Q: What does r2SCAN+D3(BJ)-ATM give for Rb2MgCl4 [I4/mmm]?
A: The mean electronic relative permittivity is 2.503, the long-wavelength refractive index (mean over directions) is 1.582 and the birefringence (extraordinary less ordinary index) is -0.010.

Q: What does r2SCAN+D3(BJ)-ATM give for KNaTe2Zn [I-4m2, tetragonal]?
A: The mean electronic relative permittivity is 5.699 and the long-wavelength refractive index (mean over directions) is 2.387.

Q: What does DFT-LDA give for Be3HgTe4 [P-43m, cubic] (remark: doubtful)?
A: The mean electronic relative permittivity is 9.255 and the long-wavelength refractive index (mean over directions) is 3.042.

Q: What does r2SCAN+D3(BJ)-ATM give for CaF2N2Sr3 [R-3m, rhombohedral]?
A: The mean electronic relative permittivity is 4.207 and the long-wavelength refractive index (mean over directions) is 2.051.

Task: estimate the DFT (PBEsol) result for AsBaHMg [P3m1, trigonal].
Answer: mean electronic relative permittivity 8.689 and long-wavelength refractive index (mean over directions) 2.948

Task: estimate the DFT (PBEsol) result for H6KNaRbRh [P3m1, trigonal].
Answer: mean electronic relative permittivity 2.908, long-wavelength refractive index (mean over directions) 1.705 and birefringence (extraordinary less ordinary index) -0.038

Task: estimate the r2SCAN meta-GGA result for Cd2Hg2Mg2S3Te3 [C2, monoclinic] (remark: doubtful).
Answer: mean electronic relative permittivity 6.913 and long-wavelength refractive index (mean over directions) 2.629

Q: What does r2SCAN meta-GGA give for PbSe5Sr4 [I4/m, tetragonal]?
A: The mean electronic relative permittivity is 5.947, the long-wavelength refractive index (mean over directions) is 2.439 and the birefringence (extraordinary less ordinary index) is 0.207.

Q: What does DFT (PBEsol) give for CdMgSe2 [P-4m2, tetragonal] ((100) plane strained biaxially by +0.75%) (remark: doubtful)?
A: The mean electronic relative permittivity is 6.015 and the long-wavelength refractive index (mean over directions) is 2.453.

Task: estimate the DFT (PBEsol) result for Ag3VSSe3 [R3m] (remark: doubtful).
Answer: mean electronic relative permittivity 6.928 and long-wavelength refractive index (mean over directions) 2.632

Task: estimate the AK13 result for K2NiF4-type Rb2MgF4 [I4/mmm].
Answer: mean electronic relative permittivity 1.927, long-wavelength refractive index (mean over directions) 1.388 and birefringence (extraordinary less ordinary index) -0.004

Q: What does DFT (PBEsol) give for LiKHgTe [F-43m] (remark: doubtful)?
A: The mean electronic relative permittivity is 9.638 and the long-wavelength refractive index (mean over directions) is 3.104.

Task: estimate the r2SCAN meta-GGA result for Cl4CsOTa [C2, monoclinic].
Answer: mean electronic relative permittivity 3.183 and long-wavelength refractive index (mean over directions) 1.784

Task: estimate the SOGGA result for Hf2SnPbO8 [C2].
Answer: mean electronic relative permittivity 5.719 and long-wavelength refractive index (mean over directions) 2.392

Task: estimate the DFT (PBEsol) result for Al3AsPSb [P3m1, trigonal] (remark: doubtful).
Answer: mean electronic relative permittivity 10.18 and long-wavelength refractive index (mean over directions) 3.191

Task: estimate the r2SCAN+D4 result for Ba2Cu2O3 [C2/m, monoclinic].
Answer: mean electronic relative permittivity 4.210 and long-wavelength refractive index (mean over directions) 2.052

Q: What does r2SCAN meta-GGA give for AsF5ORb2 [I4mm, tetragonal]?
A: The mean electronic relative permittivity is 2.043, the long-wavelength refractive index (mean over directions) is 1.429 and the birefringence (extraordinary less ordinary index) is 0.013.

Q: What does DFT (PBEsol) give for BaCl2H [P2/m, monoclinic]?
A: The mean electronic relative permittivity is 3.149 and the long-wavelength refractive index (mean over directions) is 1.774.

Task: estimate the DFT (PBEsol) result for BeCd3Te4 [P-43m, cubic] (remark: doubtful).
Answer: mean electronic relative permittivity 8.569 and long-wavelength refractive index (mean over directions) 2.927

Task: estimate the DFT (PBEsol) result for MgP2Sn [I-42d, tetragonal] (+3.6% [110] uniaxial strain) (remark: doubtful).
Answer: mean electronic relative permittivity 9.550 and long-wavelength refractive index (mean over directions) 3.090

Task: estimate the r2SCAN+D3(BJ)-ATM result for La2MgO6Si [I4/m, tetragonal] ((001) plane strained biaxially by +1.2%).
Answer: mean electronic relative permittivity 4.367, long-wavelength refractive index (mean over directions) 2.090 and birefringence (extraordinary less ordinary index) 0.024

Task: estimate the r2SCAN meta-GGA result for Pt2S2SiSn [P2_1, monoclinic].
Answer: mean electronic relative permittivity 15.34 and long-wavelength refractive index (mean over directions) 3.917

Q: What does DFT (PBEsol) give for AsBe2Na2P [C2/m, monoclinic] (remark: doubtful)?
A: The mean electronic relative permittivity is 7.928 and the long-wavelength refractive index (mean over directions) is 2.816.

Q: What does DFT (PBEsol) give for Mg4O7Te [R3, rhombohedral]?
A: The mean electronic relative permittivity is 4.354, the long-wavelength refractive index (mean over directions) is 2.087 and the birefringence (extraordinary less ordinary index) is -0.003.

Q: What does DFT (PBEsol) give for AuBiCsRb [Ama2, orthorhombic] (remark: doubtful)?
A: The mean electronic relative permittivity is 8.435 and the long-wavelength refractive index (mean over directions) is 2.904.

Q: What does r2SCAN+D3(BJ)-ATM give for Cd3MgSe4 [P-43m, cubic]?
A: The mean electronic relative permittivity is 5.752, the long-wavelength refractive index (mean over directions) is 2.398 and the birefringence (extraordinary less ordinary index) is 0.000.

Q: What does SG4 give for Sr4TiSnO8 [C2/m]?
A: The mean electronic relative permittivity is 4.386 and the long-wavelength refractive index (mean over directions) is 2.094.

Q: What does DFT (PBEsol) give for rock-salt magnesium telluride (pressurized to 2 GPa)?
A: The mean electronic relative permittivity is 9.098, the mean lattice thermal conductivity at 300 K is 7.885 W/(m K), the mean lattice thermal conductivity at 300 K with a single isotope of each element is 8.107 W/(m K), the long-wavelength refractive index (mean over directions) is 3.016 and the birefringence (extraordinary less ordinary index) is 0.000.

Measurements on BaClF (P4/nmm) find a refractive index of 1.64 (tetragonal, at 589 nm, single index listed).
Task: estimate the DFT-LDA result for matlockite-type BaClF [P4/nmm, tetragonal].
Answer: mean electronic relative permittivity 3.028, long-wavelength refractive index (mean over directions) 1.740 and birefringence (extraordinary less ordinary index) -0.013

Task: estimate the DFT (PBEsol) result for Mg2O7Sb2 [C2/m, monoclinic].
Answer: mean electronic relative permittivity 3.555 and long-wavelength refractive index (mean over directions) 1.885

Task: estimate the DFT (PBEsol) result for AgGaGeSe4 [I-4, tetragonal] (remark: doubtful).
Answer: mean electronic relative permittivity 9.717, mean lattice thermal conductivity at 300 K 2.734 W/(m K), lattice thermal conductivity across the c axis at 300 K 2.585 W/(m K), lattice thermal conductivity along the c axis at 300 K 3.034 W/(m K), mean lattice thermal conductivity at 300 K with a single isotope of each element 2.761 W/(m K) and long-wavelength refractive index (mean over directions) 3.117

Task: estimate the DFT (PBEsol) result for GaIn3P4 [Amm2, orthorhombic] (remark: doubtful).
Answer: mean electronic relative permittivity 10.45 and long-wavelength refractive index (mean over directions) 3.232